Simulation summary

Task: estimate the SevenNet-0+D3(BJ) (machine-learned potential) result for CsNaAg₂Te₂ (cesium sodium silver telluride) [P3̄m1].
Answer: average volume per atom 29.9 Å³/atom

Task: estimate the PBEsol result for Mn2AlIn [P4/mmm].
Answer: average volume per atom 14.6 Å³/atom

Task: estimate the r2SCAN+SOC result for LiCu₂BiS₄ (lithium copper bismuth sulfide) [I4̄2m].
Answer: average volume per atom 20.9 Å³/atom

Task: estimate the r2SCAN+D3(BJ)-ATM result for LaYNb2O8 [I-4].
Answer: average volume per atom 13.2 Å³/atom

Task: estimate the PBEsol result for AuMgCuZn [F-43m].
Answer: average volume per atom 14.8 Å³/atom

Task: estimate the PET-OMat-S (machine-learned potential) result for LaNi₂Ge (lanthanum nickel germanide) [R3̄m].
Answer: average volume per atom 18.2 Å³/atom

Q: What does LAK give for TiMo2B4 [Immm]?
A: The average volume per atom is 9.7 Å³/atom.

Task: estimate the SG4 result for SnHfO₄ (tin hafnium oxide) [Pmmm].
Answer: average volume per atom 12.3 Å³/atom